DFT results

O9 Sr3 Te2 in P6_3/mmc, no. 194
functional: G0W0@r²SCAN (with r²SCAN's spin-orbit coupling added)
calculated lowest direct G₀W₀ quasiparticle gap including SOC: 5.26 eV
calculated direct QP gap minus fundamental QP gap (G_0W_0, SOC included): 0.00 eV

Nb2GeC MAX phase(20-21) slab
functional: DFT-r2SCAN
specific surface energy: 2.06 J m-2